{"compound": "Rb2IrAs2", "space_group": "#38", "method": "r2SCAN", "density [g/cm³]": 5.68, "energy above competing phases [meV/atom]": 123, "cohesive energy [eV/atom]": 3.28}
{"compound": "KSbBr2Cl2", "space_group": "#13", "method": "HSE06", "calculated least direct gap [eV]": 3.77}
{"compound": "LaYAg2", "space_group": "#225", "method": "r2SCAN", "phonon-limited resistivity at 300 K along the best direction in r2SCAN [μΩ cm]": 29.24, "ratio of the highest to the lowest resistivity by direction in r2SCAN": 1, "phonon-limited resistivity at 77 K by Ziman's formula in r2SCAN [μΩ cm]": 6.62, "rise of the phonon-limited resistivity with temperature at 300 K in r2SCAN [% per K]": 0.34, "Drude lifetime of the electrons at 300 K in r2SCAN [fs]": 7.7, "plasma energy in r2SCAN [eV]": 4.65}
{"compound": "Ti4Ag3O", "space_group": "#164", "method": "r2SCAN", "formation energy [eV/atom]": -0.7}
{"compound": "OsAsP", "space_group": "#31", "method": "r2SCAN", "volume [Å³/atom]": 16}
{"compound": "TlPbTe2F2", "space_group": "#11", "method": "r2SCAN+rVV10", "volume [Å³/atom]": 27}
{"compound": "Li2TiTe3", "space_group": "#12", "method": "r2SCAN", "formation energy [eV/atom]": -0.9}
{"compound": "CaTiN2", "space_group": "P4/nmm", "method": "r2SCAN", "magnetic moment [μB/atom]": 0.0}